First-principles data

| Compound | Symmetry | Functional | Lattice constant a [Å] | Lattice constant b [Å] | Lattice constant c [Å] | Density [g/cm³] | Mean distance to the nearest neighbour [Å] | Β of the conventional cell [°] |
|---|---|---|---|---|---|---|---|---|
| HZO (HfZrO4) | No. 12 | r2SCAN | 11.31 | 3.997 | 7.996 | 6.551 | 2.057 | 110.6 |